Simulation summary

compound	symmetry	functional	remark	result
cubic intermetallic Li2CuSn	F-43m	r2SCAN meta-GGA	-	formation energy -0.33 eV per atom
SiS2(100) on a Sr3P2O8(0001) substrate	-	r²SCAN+rVV10	-	work of separation 0.181 J/m²; shortest distance across 3.27 Å; interface dipole 0.106 eV
Ni3S2(10-11) on a La2Si2O7(001) substrate	-	r²SCAN+rVV10	-	shortest distance across 1.91 Å; interface dipole 0.423 eV
single-layer HfSe2/AuAl2(111) interface	-	r²SCAN+rVV10 with HSE06 band edges	this method failed a lab check: a barrier's change between two contacts, against spectra	electron barrier 0.228 eV; hole barrier 0.908 eV
fcc Co(110) on a Cu2GeTe3(010) substrate	-	r²SCAN+rVV10	-	work of separation 2.10 J/m²; shortest distance across 2.48 Å; contact potential 0.0434 eV
R-3c PrAlO3(11-20) on F-43m CdSe(110)	-	r²SCAN+rVV10 with HSE06 band edges	4f levels left out	valence offset (film less substrate) -1.96 eV; conduction offset (film less substrate) 2.09 eV
InxGa1−xP (x = 0.8125)/InxAl1−xP (x = 0.6875) heterojunction on a (001) In0.625Al0.375As substrate	-	HSE06 + SOC	-	electron barrier from the first layer into the second 0.360 eV; hole barrier from the first layer into the second 0.105 eV; calculated first layer's gap 1.28 eV; calculated second layer's gap 1.74 eV
BP(111)B on a B6As(0001) substrate, coincidence cell 2	-	r²SCAN+rVV10	-	work of separation 4.16 J/m²; shortest distance across 1.93 Å